InTi<sub>3</sub>O (Pm-3m, no. 221) was studied in DFT (r2SCAN), where its occupation n_2p per O atom equals 4.9 and its centre of gravity of the occupied O 2p states with respect to the Fermi energy equals -7.64 eV.

Within DFT (r2SCAN), LaFe2C3 (Cmcm) is found to have an occupation n_2p per C atom of 3.2 and a centre of gravity of the occupied C 2p states with respect to the Fermi energy of -4.61 eV.

Within r2SCAN+U, MnZnF<sub>6</sub> (P-31c, no. 163) is found to have an on-site magnetic moment m_Mn of 2.51 μB.

NpTl<sub>2</sub>NaCl<sub>8</sub> (P2/m, no. 10) was studied in r2SCAN+rVV10, where its DOS(E<sub>F</sub>) (with SOC) equals 0.20 per eV per atom.